Computed values

amorphous Ta2O5 with 4.7 OH per nm², surface O atom (bonded to 2 Ta, and to Ta of the adsorbate; 1.9 Å below the adsorbate-free surface's top heavy atom) beside the adsorbed product of the step O-Ta(NMe2)4* + H2O → O-Ta(NMe2)3(OH)* + HNMe2 (earlier: Ta(NMe2)5 binds at O-H and loses NMe2 as HNMe2), coverage 0.79 per nm²
functional: r2SCAN ΔSCF on r2SCAN+rVV10 geometries
remark: its lab check passed, but had no case like this; one small patch, and a learned potential made the glass; the surface is metastable, as it has a lower form; the product may have lower forms
O 1s core-level binding energy (CLBE, from the surface's pre-adsorption vacuum level, aligned to one measured peak): 535.21 eV
O 1s CLS relative to the substrate component: -0.02 eV
initial-state term of ΔEB(O 1s) relative to the substrate line: -0.06 eV
final-state relaxation term in BE(O 1s) − BE(substrate O 1s): 0.04 eV

bare AlN(10-10), O atom (in C6O5W; bonded to C, and to Al of the surface; O-C 1.28 Å, O-surface Al 1.90 Å) of reacted W(CO)6 (split into C6O5W (on Al and N) and O (on Al)), coverage 1.08 per nm²
functional: PBEsol ΔSCF on r2SCAN+rVV10 geometries
remark: its lab check passed, but had no case like this; other products may be lower
O 1s core-level binding energy (CLBE, from the surface's pre-adsorption vacuum level, aligned to one measured peak): 536.97 eV

ZnO(0001) (wurtzite, hydroxylated, 5.6 bridging OH/nm²), surface O atom (bonded to H and Zn; accepting an H bond from O; 0.7 Å above the adsorbate-free surface's top heavy atom) beside reacted H2O2 (split into HO2 (on Zn) and H (on O)), surface coverage 0.92 nm⁻²
functional: PBEsol ΔSCF on r2SCAN+rVV10 geometries
remark: the slab has an unscreened polarization field; the slab's own field lowers the top's lines by roughly 0.2 eV against the substrate's; other products may be lower
O 1s core-level binding energy (CLBE, from the surface's pre-adsorption vacuum level, aligned to one measured peak): 534.32 eV
O 1s CLS relative to the substrate component: 0.80 eV

hydroxylated monoclinic HfO2 (001) facet with 7.6 μ-OH groups per nm², surface O atom (bonded to H and 2 Hf; donating an H bond to F; 0.2 Å below the adsorbate-free surface's top heavy atom) beside reacted F2 (split into 2 × F (on Hf)), surface coverage 0.95 nm⁻²
functional: r2SCAN ΔSCF on r2SCAN+rVV10 geometries
remark: its lab check passed, but had no case like this; other products may be lower
O 1s core-level binding energy (CLBE, from the surface's pre-adsorption vacuum level, aligned to one measured peak): 536.72 eV
O 1s CLS relative to the substrate component: 1.42 eV
initial-state term of ΔEB(O 1s) relative to the substrate line: 0.46 eV
final-state relaxation term in BE(O 1s) − BE(substrate O 1s): 0.96 eV

pristine (0001) facet of β-phase Si3N4, O atom (bonded to C; one of 3 alike) of intact adsorbed W(CO)6, surface coverage 0.67 nm⁻²
functional: HSE06 ΔSCF on r2SCAN+rVV10 geometries
remark: its lab check passed, but had no case like this; the surface is metastable, as it has a lower form
O 1s core-level binding energy (CLBE, from the surface's pre-adsorption vacuum level, aligned to one measured peak): 536.72 eV

GaN(10-10), with one NH2 on each top Ga and one H on each top N, O atom (in CO; bonded to C; accepting an H bond from N) of reacted CO (turned into CH2NO (with NH2 from the slab, on Ga)), coverage 1.01 per nm²
functional: r2SCAN ΔSCF on r2SCAN+rVV10 geometries
remark: its lab check passed, but had no case like this; other products may be lower
O 1s core-level binding energy (CLBE, from the surface's pre-adsorption vacuum level, aligned to one measured peak): 535.37 eV

hydroxylated α-Al2O3(0001), with 15.3 bridging OH per nm², O atom (in C4H10AlO3; bonded to 2 O) of the adsorbed product of the step O-AlEt2* + O3 → O-AlEt(CH2CH2-OOOH)* (earlier: AlEt3 monomer binds at O-H and loses Et as C2H6), coverage 0.73 per nm²
functional: HSE06 ΔSCF on r2SCAN+rVV10 geometries
remark: its lab check passed, but had no case like this; the product may have lower forms; less sure, as electrons probably drifted into a level that the hole pulls down
O 1s core-level binding energy (CLBE, from the surface's pre-adsorption vacuum level, aligned to one measured peak): 539.34 eV
O 1s CLS relative to the substrate component: 5.19 eV

pristine Ta(110), O atom (in C3H7O; bonded to C, and to 3 Ta of the surface) of reacted iPrOH (split into C3H7O (on Ta) and H (on Ta)), surface coverage 0.81 nm⁻²
functional: PBEsol ΔSCF on r2SCAN+rVV10 geometries
remark: other products may be lower
O 1s BE (vs. EF, one-point calibration to experiment): 532.34 eV